Relaxed structures from a DFT study of these cases:
- C on O's site with added H near the interface of amorphous Al2O3 on amorphous InGaZn4O7
- C on O's site near the interface of amorphous Al2O3 on amorphous InGaZn4O7

They can include metastable forms and reference structures, such as a clean host or a free molecule. Learned potentials proposed many of the starting structures, and made any amorphous part.

A periodic cell (Al52CGa11In11O154Zn44), relaxed in r2SCAN:
273
Lattice="11 0 0 0 11 0 0 0 25.5228" pbc="T T T"
O 2.198 0.345 0.03
Al 3.634 1.379 0.064
Zn 3.585 4.418 0.056
Zn 0.549 1.326 0.191
O 5.53 3.901 0.182
O 8.568 7.772 0.193
Al 10.691 4.588 0.363
Zn 2.264 6.984 0.383
Zn 10.527 7.923 0.415
Zn 5.096 8.657 0.4
Ga 6.661 0.522 0.522
O 7.019 9.753 0.603
In 7.565 5.83 0.677
O 3.219 8.859 0.809
Zn 8.627 2.32 1.441
O 2.994 5.613 1.449
O 6.013 7.212 1.45
O 3.955 1.892 1.725
O 10.422 1.55 1.833
O 6.887 1.372 2.138
O 7.751 3.993 2.066
O 0.873 7.61 2.075
In 7.744 8.458 2.135
O 10.848 4.472 2.153
In 5.699 3.192 2.284
Zn 4.467 6.517 2.391
Zn 1.35 5.706 2.572
O 8.7 6.602 2.582
Zn 2.353 8.895 2.635
Zn 10.692 10.89 2.801
Ga 3.034 0.941 3.039
O 9.527 9.351 2.982
O 1.651 10.671 3.041
Zn 0.324 2.769 3.161
O 4.851 4.864 3.324
Zn 10.461 7.647 3.485
In 8.923 4.805 3.642
O 3.779 7.894 3.624
O 6.943 9.572 3.675
Zn 6.304 0.606 3.847
O 2.14 2.41 3.808
O 4.394 10.961 3.788
O 5.476 2.492 4.383
O 1.928 5.444 4.438
Zn 5.247 8.938 4.432
Ga 8.636 9.99 4.637
O 10.167 3.341 4.697
In 3.406 3.825 4.658
O 10.261 0.143 4.801
Zn 5.715 5.724 4.839
O 0.902 8.338 4.808
O 9.929 6.29 5.044
Zn 2.588 7.272 5.062
Zn 1.008 10.285 5.171
O 7.54 4.984 5.272
O 7.653 0.426 5.365
O 6.33 7.363 5.555
Zn 4.275 0.515 5.659
In 0.35 4.799 5.731
Zn 9.397 1.58 5.896
Ga 8.094 6.815 5.916
O 8.878 8.62 5.866
O 2.425 0.209 6.134
O 4.626 4.632 6.091
In 6.429 3.203 6.188
O 5.015 9.739 6.192
O 1.805 3.563 6.616
In 10.743 7.903 6.555
O 3.229 7.696 6.821
Zn 1.509 1.63 6.945
Zn 6.601 10.788 6.896
O 5.361 1.433 7.012
O 8.172 2.448 7.164
Zn 5.312 8.123 7.219
O 0.537 6.125 7.426
O 0.772 9.451 7.404
Zn 2.819 9.585 7.368
O 10.69 1.494 7.534
O 8.68 6.765 7.732
Zn 4.657 5.09 7.969
O 6.218 3.996 8.208
Zn 2.307 6.78 8.21
O 6.697 9.585 8.396
Zn 4.215 1.122 8.542
Ga 1.944 3.788 8.48
O 5.562 6.732 8.508
Zn 10.995 10.824 8.484
Zn 9.669 2.814 8.558
O 2.528 2.057 8.771
Zn 6.966 2.327 8.843
Zn 7.265 5.529 8.9
Zn 10.201 5.656 8.908
O 3.816 10.24 8.918
In 8.258 8.425 9.044
O 3.059 5.101 9.059
O 0.387 3.95 9.428
O 8.785 4.392 9.435
O 9.482 10.039 9.56
O 5.658 1.265 9.909
O 2.342 7.656 9.878
O 8.571 1.922 10.069
Zn 5.675 10.166 10.068
O 1.134 10.93 10.094
O 10.413 7.094 10.209
O 7.471 7.02 10.374
Zn 5.451 7.252 10.355
In 2.82 9.545 10.678
Ga 8.522 0.233 10.755
In 2.089 1.654 10.857
Zn 3.339 5.037 11.115
Ga 1.044 7.168 11.052
Zn 10.828 9.831 11.081
Ga 8.38 3.586 11.19
O 6.535 3.764 11.177
O 3.603 3.122 11.275
O 4.741 8.811 11.261
O 7.196 10.178 11.316
Ga 5.316 2.362 11.357
Zn 0.282 4.346 11.382
Zn 8.942 6.894 11.609
O 4.786 6.1 11.82
O 3.195 0.216 11.897
O 9.512 4.968 11.933
O 1.068 8.735 12.005
O 9.774 0.053 12.123
O 0.696 2.601 12.137
O 1.62 5.692 12.066
Zn 5.962 4.938 12.71
O 8.617 2.46 12.764
Ga 10.249 1.634 12.88
O 9.178 8.26 12.941
Zn 4.771 7.785 12.997
O 5.318 1.643 13.051
Zn 7.7 9.522 13.066
Al 3.958 0.508 13.434
Zn 10.92 8.619 13.663
Zn 9.742 5.558 13.807
O 3.001 7.54 13.834
Al 2.037 6.066 14.01
Zn 4.384 3.067 14.098
O 7.853 5.947 14.09
Zn 1.569 2.68 14.168
O 2.796 4.412 14.206
O 6.297 8.27 14.182
O 0.261 6.693 14.283
O 4.217 9.978 14.342
O 0.108 1.349 14.42
C 6.945 4.723 14.351
O 3.08 1.573 14.464
Ga 8.172 3.206 14.466
O 10 3.848 14.665
O 1.217 9.659 14.746
O 7.252 10.573 14.661
Al 2.842 8.929 14.914
Al 7.545 7.378 15.145
Al 5.772 9.795 15.289
Al 0.397 0.049 15.516
O 7.986 1.961 15.861
O 9.062 7.893 15.92
Al 8.157 0.24 15.977
O 4.77 3.316 16.021
O 1.883 6.034 15.964
O 9.76 10.483 15.98
Al 3.035 4.518 16.108
Al 6.032 4.914 16.109
O 4.428 5.771 16.063
Al 0.269 6.775 16.125
O 1.467 3.361 16.209
Al 10.733 3.91 16.245
O 5.363 0.221 16.55
O 6.93 6.482 16.521
O 3.188 8.462 16.57
O 10.187 5.554 16.792
O 6.311 8.934 16.764
O 1.003 0.59 16.991
Al 4.905 1.858 17.049
Al 9.78 9.041 17.004
O 7.484 4.219 17.129
O 0.395 8.285 17.075
O 9.944 2.914 17.373
Al 1.644 2.077 17.481
Al 3.582 6.536 17.458
Al 8.03 2.581 17.608
O 7.767 0.037 17.745
Al 8.553 5.511 17.665
Al 1.98 8.722 17.846
O 3.336 1.647 17.887
O 3.131 4.737 17.917
Al 6.461 7.558 17.957
Al 6.093 10.315 17.992
O 6.187 2.382 18.208
O 5.04 6.647 18.542
O 2.446 7.239 18.631
O 9.511 9.451 18.717
O 7.805 6.695 18.789
O 2.262 10.118 18.843
O 1.158 2.962 18.935
Al 3.344 0.467 19.236
O 8.802 1.934 19.171
Al 10.233 3.117 19.173
O 9.206 4.623 19.196
O 6.033 8.921 19.163
O 5.095 0.205 19.327
Al 8.953 0.165 19.272
Al 2.539 4.194 19.476
Al 5.766 3.12 19.737
O 3.96 3.117 20.122
O 6.47 4.705 20.122
O 1.18 5.317 20.071
Al 10.047 8.509 20.105
Al 5.227 5.955 20.152
O 0.778 8.463 20.151
O 10.704 0.291 20.284
Al 8.233 5.653 20.261
Al 2.053 6.991 20.348
Al 1.218 10.198 20.422
O 9.49 6.967 20.578
Al 5.053 8.677 20.614
O 7.77 10.831 20.592
O 3.594 5.603 20.672
O 2.474 0.485 20.803
Al 6.112 0.368 20.854
O 10.587 3.059 20.986
O 3.325 8.363 21.007
O 5.927 2.087 21.171
O 5.871 7.2 21.247
Al 0.604 4.418 21.446
Al 10.772 1.452 21.701
O 9.543 9.215 21.677
O 5.301 10.034 21.687
Al 4.282 2.653 21.867
O 2.201 3.791 22.08
O 8.35 5.603 22.108
O 1.835 6.666 22.161
Al 9.063 7.339 22.256
Al 8.416 10.509 22.258
O 0.977 10.103 22.374
O 9.255 1.155 22.549
Al 3.298 5.359 22.535
Al 2.377 0.348 22.597
O 3.981 1.18 22.808
O 4.73 4.108 22.836
Al 2.982 8.097 22.777
O 6.86 0.338 23.05
O 1.089 1.632 22.976
O 10.793 4.859 22.981
O 7.647 7.981 23.041
Al 5.985 7.253 23.124
O 4.216 6.855 23.198
O 7.569 3.402 23.418
Al 8.974 4.601 23.373
O 10.455 7.543 23.353
Al 10.643 9.36 23.401
Al 5.088 10.602 23.413
O 3.272 9.876 23.517
Al 7.918 1.684 23.575
Al 0.832 6.382 23.687
Al 1.661 3.281 23.798
O 8.989 9.981 23.93
Al 6.055 4.24 24.018
O 2.29 5.119 24.117
O 5.761 8.896 24.122
O 6.532 5.908 24.247
O 1.946 7.896 24.255
Al 7.718 8.926 24.584
O 3.036 2.764 24.782
Al 2.143 9.601 25.041
O 5.06 0.438 25.115
O 0.399 3.17 25.12
O 0.318 9.592 25.117
O 9.082 4.748 25.153
O 8.036 1.502 25.301
O 0.353 6.154 25.452

A periodic cell (Al52CGa11In11O154Zn44, charge +1, net moment 1 μB), relaxed in r2SCAN:
273
Lattice="11 0 0 0 11 0 0 0 25.5228" pbc="T T T"
O 2.206 0.341 0.036
Al 3.643 1.373 0.066
Zn 3.595 4.413 0.06
Zn 0.558 1.319 0.205
O 5.543 3.91 0.184
O 8.573 7.768 0.195
Al 10.701 4.582 0.365
Zn 2.271 6.984 0.386
Zn 10.531 7.918 0.409
Zn 5.103 8.656 0.404
Ga 6.665 0.519 0.527
O 7.022 9.749 0.609
In 7.569 5.827 0.676
O 3.225 8.854 0.808
Zn 8.629 2.324 1.432
O 2.999 5.609 1.45
O 6.021 7.209 1.451
O 3.963 1.895 1.724
O 10.421 1.551 1.838
O 6.89 1.375 2.14
O 7.751 3.993 2.067
O 0.875 7.611 2.069
In 7.745 8.457 2.144
O 10.85 4.472 2.155
In 5.702 3.193 2.287
Zn 4.471 6.517 2.388
Zn 1.353 5.705 2.567
O 8.708 6.604 2.584
Zn 2.352 8.898 2.631
Zn 10.681 10.895 2.812
Ga 3.037 0.946 3.036
O 9.523 9.351 3.006
O 1.65 10.678 3.043
Zn 0.324 2.773 3.164
O 4.858 4.866 3.33
Zn 10.464 7.646 3.473
In 8.921 4.806 3.641
O 3.782 7.897 3.619
O 6.945 9.567 3.695
Zn 6.317 0.602 3.842
O 2.143 2.416 3.808
O 4.399 10.963 3.784
O 5.459 2.485 4.4
O 1.925 5.452 4.437
Zn 5.227 8.964 4.429
O 10.165 3.351 4.701
In 3.406 3.836 4.654
Ga 8.64 9.986 4.662
O 10.264 0.145 4.818
Zn 5.714 5.744 4.838
O 0.916 8.356 4.792
O 9.92 6.313 5.051
Zn 2.595 7.274 5.056
Zn 1.036 10.309 5.146
O 7.536 4.988 5.272
O 7.652 0.428 5.377
Zn 4.289 0.569 5.643
O 6.337 7.375 5.568
In 0.343 4.818 5.728
Zn 9.39 1.592 5.898
Ga 8.101 6.815 5.921
O 8.876 8.635 5.926
O 2.437 0.248 6.124
O 4.627 4.642 6.094
In 6.421 3.227 6.193
O 4.968 9.752 6.201
In 10.772 7.933 6.535
O 1.793 3.582 6.617
O 3.232 7.691 6.819
Zn 1.492 1.65 6.93
Zn 6.58 10.786 6.885
O 5.372 1.447 7.036
O 8.165 2.471 7.169
Zn 5.307 8.114 7.208
Zn 2.874 9.609 7.328
O 0.52 6.146 7.428
O 0.816 9.455 7.411
O 10.678 1.516 7.539
O 8.637 6.729 7.749
Zn 4.635 5.098 7.97
O 6.19 3.996 8.245
Zn 2.291 6.804 8.208
O 6.665 9.589 8.387
Zn 0.001 10.832 8.449
Zn 4.199 1.155 8.544
Ga 1.916 3.806 8.476
O 5.537 6.737 8.524
Zn 9.643 2.829 8.568
O 2.511 2.08 8.778
Zn 6.94 2.305 8.817
Zn 7.241 5.54 8.897
Zn 10.167 5.668 8.894
O 3.811 10.271 8.926
In 8.228 8.425 9.002
O 3.034 5.112 9.063
O 0.353 3.968 9.421
O 8.749 4.4 9.472
O 9.46 10.043 9.514
O 5.633 1.301 9.935
O 2.351 7.65 9.893
O 8.53 1.934 10.083
Zn 5.644 10.182 10.052
O 1.117 10.945 10.08
O 10.406 7.103 10.204
O 7.452 7.046 10.38
Zn 5.435 7.269 10.365
Ga 8.496 0.223 10.711
In 2.796 9.561 10.661
In 2.079 1.663 10.849
Ga 1.036 7.172 11.047
Zn 10.808 9.82 11.016
Zn 3.316 5.051 11.095
Ga 8.351 3.595 11.205
O 3.577 3.14 11.304
O 4.716 8.829 11.26
O 7.168 10.186 11.294
Ga 5.284 2.373 11.392
O 6.508 3.788 11.355
Zn 0.25 4.344 11.367
Zn 8.943 6.936 11.584
O 3.156 0.217 11.914
O 9.485 4.99 11.943
O 4.74 6.122 11.852
O 1.042 8.752 11.983
O 9.742 0.019 12.089
O 0.669 2.595 12.129
O 1.59 5.692 12.07
Ga 10.24 1.585 12.841
O 8.633 2.469 12.785
Zn 5.903 5.018 12.78
Zn 4.74 7.847 12.99
O 9.145 8.246 12.979
Zn 7.691 9.54 13.036
O 5.254 1.661 13.09
Al 3.91 0.497 13.455
Zn 10.908 8.669 13.629
Zn 9.817 5.561 13.769
O 2.989 7.537 13.836
Al 2.001 6.078 13.978
Zn 1.508 2.66 14.148
Zn 4.282 3.026 14.158
O 2.748 4.398 14.208
O 7.924 5.928 14.2
O 0.242 6.754 14.247
O 6.305 8.28 14.156
C 7.133 4.784 14.278
O 0.058 1.319 14.41
O 4.215 9.969 14.358
O 3.013 1.538 14.506
Ga 8.283 3.181 14.501
O 7.259 10.593 14.639
O 10.076 3.87 14.672
O 1.226 9.658 14.749
Al 2.839 8.912 14.931
Al 7.52 7.445 15.202
Al 5.792 9.806 15.28
Al 0.392 0.035 15.519
O 8.029 1.953 15.866
O 1.786 6.033 15.923
Al 8.169 0.226 15.973
O 4.988 3.255 15.97
O 4.347 5.69 16.035
O 9.096 7.813 15.975
O 9.755 10.438 15.963
Al 2.873 4.575 16.104
Al 0.182 6.827 16.089
O 1.469 3.331 16.217
Al 5.965 4.873 16.162
Al 10.77 3.925 16.271
O 6.751 6.481 16.429
O 5.39 0.184 16.563
O 3.208 8.412 16.578
O 6.457 8.932 16.723
O 10.222 5.547 16.825
O 0.979 0.589 16.997
O 7.526 4.24 17.046
Al 9.78 9.032 17.029
Al 4.97 1.839 17.055
O 0.404 8.301 17.078
O 9.939 2.949 17.385
Al 1.679 2.047 17.487
Al 3.594 6.519 17.469
Al 8.055 2.579 17.612
O 7.792 0.055 17.746
Al 8.647 5.437 17.713
O 3.38 1.631 17.866
O 3.086 4.725 17.9
Al 6.455 7.518 17.92
Al 1.99 8.7 17.858
Al 6.14 10.3 17.999
O 6.233 2.409 18.216
O 5.056 6.575 18.518
O 2.46 7.218 18.637
O 7.816 6.652 18.709
O 9.507 9.45 18.726
O 2.297 10.11 18.829
O 1.176 2.936 18.933
O 5.98 8.878 19.106
Al 3.387 0.453 19.234
O 8.826 1.928 19.176
Al 10.259 3.091 19.193
O 9.209 4.596 19.237
O 5.144 0.211 19.33
Al 8.975 0.164 19.285
Al 2.541 4.182 19.482
Al 5.787 3.115 19.754
O 3.978 3.115 20.109
O 6.486 4.707 20.125
O 1.177 5.299 20.075
O 0.787 8.456 20.131
Al 10.056 8.521 20.114
Al 5.227 5.942 20.157
O 10.722 0.281 20.278
Al 8.214 5.655 20.267
Al 2.057 6.975 20.352
Al 1.243 10.19 20.415
O 9.435 6.996 20.554
Al 5.049 8.672 20.605
O 7.78 10.81 20.589
O 3.593 5.593 20.664
O 2.5 0.476 20.792
Al 6.134 0.371 20.89
O 10.614 3.037 20.994
O 3.325 8.354 21.001
O 5.938 2.093 21.184
O 5.883 7.198 21.227
Al 0.62 4.399 21.459
Al 10.788 1.43 21.712
O 9.569 9.218 21.688
O 5.305 10.021 21.68
Al 4.278 2.656 21.87
O 2.226 3.773 22.078
O 8.37 5.6 22.108
O 1.841 6.655 22.159
Al 9.065 7.335 22.256
Al 8.426 10.496 22.263
O 0.994 10.097 22.361
O 9.263 1.144 22.546
Al 3.309 5.354 22.541
Al 2.393 0.34 22.591
O 3.995 1.172 22.8
O 4.743 4.112 22.829
Al 2.986 8.094 22.776
O 6.862 0.337 23.023
O 1.106 1.621 22.978
O 10.806 4.845 22.985
O 7.651 7.991 23.029
Al 5.994 7.255 23.12
O 4.227 6.855 23.182
O 10.464 7.532 23.344
O 7.579 3.399 23.414
Al 8.985 4.594 23.378
Al 10.652 9.354 23.396
Al 5.092 10.592 23.414
O 3.28 9.87 23.515
Al 7.924 1.68 23.569
Al 0.841 6.373 23.69
Al 1.675 3.271 23.805
O 8.994 9.977 23.934
Al 6.065 4.24 24.016
O 2.3 5.111 24.114
O 5.769 8.894 24.124
O 6.546 5.909 24.237
O 1.955 7.889 24.252
Al 7.724 8.921 24.588
O 3.058 2.759 24.776
Al 2.15 9.597 25.041
O 5.069 0.432 25.112
O 0.416 3.163 25.127
O 0.327 9.586 25.108
O 9.09 4.74 25.156
O 8.034 1.496 25.295
O 0.361 6.147 25.451

A periodic cell (Al52CGa11In11O154Zn44, charge +3, net moment 1 μB), relaxed in r2SCAN:
273
Lattice="11 0 0 0 11 0 0 0 25.5228" pbc="T T T"
Al 3.646 1.392 0.003
Zn 3.574 4.425 0.041
Zn 0.572 1.376 0.171
O 5.535 3.943 0.168
O 8.569 7.759 0.19
Al 10.693 4.603 0.367
Zn 2.246 7.012 0.425
Zn 10.519 7.911 0.441
Zn 5.1 8.671 0.398
Ga 6.651 0.505 0.526
O 6.999 9.732 0.607
In 7.561 5.82 0.673
O 3.221 8.882 0.805
Zn 8.626 2.322 1.407
O 2.992 5.605 1.442
O 6.016 7.209 1.428
O 3.951 1.9 1.671
O 10.425 1.559 1.794
O 7.752 3.984 2.05
O 6.884 1.366 2.134
O 0.893 7.602 2.094
In 7.74 8.443 2.14
In 5.707 3.189 2.246
O 10.843 4.476 2.159
Zn 4.477 6.506 2.364
Zn 1.36 5.686 2.583
O 8.696 6.595 2.587
Zn 2.385 8.886 2.64
Zn 10.66 10.883 2.715
Ga 3.058 0.957 2.996
O 9.538 9.333 2.986
O 1.657 10.69 2.961
Zn 0.325 2.76 3.152
O 4.892 4.861 3.301
Zn 10.487 7.643 3.481
In 8.936 4.791 3.621
O 3.805 7.877 3.624
O 6.962 9.561 3.697
Zn 6.319 0.576 3.825
O 2.148 2.397 3.805
O 4.387 10.947 3.773
O 5.422 2.46 4.371
Zn 5.248 8.942 4.423
O 1.939 5.448 4.453
In 3.429 3.837 4.604
Ga 8.672 9.995 4.64
O 10.172 3.336 4.699
O 10.292 0.154 4.765
Zn 5.758 5.753 4.798
O 1.003 8.406 4.816
O 9.95 6.347 5.044
Zn 1.108 10.38 4.957
Zn 2.654 7.245 5.085
O 7.566 4.985 5.277
O 7.665 0.42 5.372
Zn 4.288 0.544 5.63
O 6.378 7.373 5.577
In 0.35 4.809 5.729
Zn 9.412 1.586 5.853
Ga 8.161 6.853 5.874
O 8.925 8.663 5.93
O 4.641 4.67 6.043
O 2.418 0.2 6.138
In 6.416 3.204 6.106
O 4.967 9.716 6.203
In 10.834 7.988 6.515
O 1.774 3.552 6.659
Zn 1.474 1.635 6.903
O 3.341 7.598 6.866
Zn 6.604 10.707 6.86
O 5.409 1.398 7.026
O 8.195 2.485 7.134
Zn 5.385 8.069 7.226
Zn 2.944 9.558 7.251
O 0.519 6.153 7.438
O 10.687 1.393 7.564
O 0.953 9.21 7.715
O 8.615 6.72 7.752
Zn 4.608 5.134 7.9
O 6.104 3.9 8.173
Zn 2.219 6.892 8.233
O 6.714 9.525 8.402
Zn 4.164 1.182 8.496
Zn 9.685 2.785 8.508
Ga 1.889 3.812 8.5
Zn 7.265 5.396 8.471
Zn 0.055 10.718 8.459
Zn 6.914 2.179 8.638
O 5.708 6.673 8.593
Zn 10.196 5.649 8.85
O 2.505 2.098 8.873
O 3.864 10.276 8.86
O 3.038 5.132 9.037
In 8.274 8.344 9.084
O 8.709 4.437 9.334
O 0.331 3.947 9.476
O 9.465 10.014 9.574
O 5.626 1.361 9.876
O 2.354 7.6 10.008
Zn 5.648 10.211 9.98
O 8.558 1.94 10.071
O 1.137 10.857 10.158
O 10.28 6.963 10.309
Zn 5.569 7.259 10.398
In 2.85 9.568 10.549
Ga 8.477 0.206 10.669
In 1.997 1.637 10.876
O 7.499 7.582 10.921
Ga 8.294 3.601 10.954
Zn 3.415 5.229 10.953
Ga 0.942 7.158 11.041
Zn 10.805 9.85 11.126
O 4.736 8.827 11.204
Ga 5.337 2.366 11.355
O 3.627 3.212 11.404
O 6.542 3.777 11.447
Zn 0.228 4.287 11.446
O 7.011 10.476 11.389
O 3.363 0.294 11.727
Zn 8.993 6.723 11.816
O 4.838 6.129 11.911
O 9.37 4.772 11.968
O 1.608 5.665 12.035
O 0.501 2.465 12.131
O 0.763 8.596 12.132
O 9.609 10.964 12.134
Zn 7.438 9.05 12.559
Zn 6.25 5.192 12.744
Ga 10.069 1.512 12.922
Zn 4.687 7.897 12.935
O 8.42 2.422 13.036
O 5.494 1.502 13.082
Al 3.939 0.555 13.349
Zn 3.407 3.369 13.303
O 8.853 7.904 13.51
Zn 9.04 4.292 13.841
Al 1.987 6.18 13.78
O 3.016 7.614 13.841
Zn 10.761 8.418 13.819
Ga 7.139 1.485 13.993
O 2.843 1.696 14.052
O 5.178 3.963 14.07
O 6.286 8.334 14.089
O 7.542 5.503 14.232
Zn 1.138 2.507 14.334
O 4.177 10.075 14.288
O 2.612 4.658 14.428
O 10.741 1.161 14.539
O 10.68 3.897 14.566
O 0.519 6.76 14.555
O 7.167 10.727 14.583
O 1.091 9.663 14.687
Al 7.682 7.371 14.919
Al 2.746 9.052 14.866
Al 5.723 9.792 15.236
C 5.335 3.854 15.312
Al 0.177 10.866 15.585
O 7.788 1.849 15.817
Al 6.821 5.024 15.85
O 4.409 3.188 15.975
O 9.555 10.156 15.996
Al 8.038 0.081 16.136
Al 2.74 4.362 16.234
O 6.424 6.656 16.159
O 1.461 3.164 16.338
Al 10.774 3.853 16.282
Al 0.677 6.728 16.296
O 8.941 7.388 16.337
O 2.37 6.14 16.382
O 3.163 8.85 16.52
O 5.355 0.258 16.559
O 6.566 9.1 16.681
O 8.071 4.401 16.833
O 0.873 0.437 17.02
O 10.657 5.475 16.973
O 0.429 8.281 17.135
Al 9.716 8.796 17.12
Al 4.87 1.81 17.23
O 9.992 2.779 17.354
Al 8.112 2.635 17.5
Al 1.53 1.89 17.63
Al 8.98 5.745 17.661
Al 6.376 7.543 17.775
Al 2.031 8.912 17.83
O 7.722 0.13 17.875
O 3.273 1.583 17.936
Al 3.388 6.307 17.854
O 3.207 4.535 18.001
Al 6.076 10.344 18.021
O 6.216 2.672 18.053
O 5.033 6.486 18.41
O 7.728 6.652 18.586
O 2.44 7.421 18.714
O 9.481 9.488 18.729
O 1.137 2.905 19.026
O 5.764 8.87 18.99
O 2.281 10.202 18.959
O 8.73 2.039 19.18
Al 10.219 3.138 19.212
O 9.311 4.726 19.167
Al 8.955 0.245 19.313
O 5.185 0.362 19.322
Al 3.391 0.525 19.389
Al 5.859 3.128 19.737
Al 2.569 4.1 19.679
O 1.184 5.372 20.031
O 4.034 3.001 20.143
O 6.533 4.723 20.096
Al 5.272 5.947 20.112
Al 8.2 5.685 20.192
O 0.729 8.529 20.232
Al 10.008 8.624 20.152
O 10.688 0.357 20.289
Al 1.939 7.103 20.392
O 9.325 7.101 20.48
Al 1.211 10.259 20.51
O 3.647 5.534 20.6
Al 4.99 8.679 20.586
O 7.803 10.804 20.608
O 2.469 0.544 20.898
Al 6.191 0.394 20.956
O 10.53 3.118 21.015
O 3.29 8.368 21.027
O 6.059 2.133 21.183
O 5.882 7.228 21.164
Al 0.557 4.495 21.426
O 5.28 10.04 21.63
Al 10.764 1.51 21.735
O 9.574 9.263 21.734
Al 4.412 2.622 21.897
O 2.181 3.846 21.954
O 8.41 5.608 22.045
O 1.841 6.662 22.15
Al 9.059 7.345 22.233
Al 8.436 10.521 22.3
O 0.953 10.181 22.431
Al 3.309 5.356 22.492
O 9.25 1.174 22.567
Al 2.373 0.395 22.686
O 4.043 1.167 22.815
O 4.749 4.116 22.808
Al 3.005 8.092 22.798
O 6.843 0.354 22.976
O 1.093 1.71 22.974
O 10.803 4.884 22.989
O 7.651 8.005 23.008
O 4.244 6.84 23.134
Al 6.002 7.264 23.092
O 10.466 7.542 23.316
O 7.566 3.431 23.401
Al 8.973 4.624 23.363
Al 10.632 9.367 23.435
Al 5.079 10.571 23.405
O 3.282 9.863 23.503
Al 7.894 1.713 23.561
Al 0.843 6.389 23.695
Al 1.663 3.332 23.762
Al 6.061 4.27 24.01
O 8.973 9.996 23.971
O 2.302 5.114 24.062
O 5.76 8.893 24.097
O 6.568 5.928 24.201
O 1.968 7.881 24.255
Al 7.717 8.908 24.591
O 3.067 2.785 24.71
Al 2.14 9.595 25.033
O 5.064 0.416 25.1
O 0.438 3.213 25.12
O 9.088 4.755 25.143
O 0.321 9.556 25.142
O 7.99 1.506 25.279
O 2.194 0.373 25.413
O 0.368 6.164 25.453
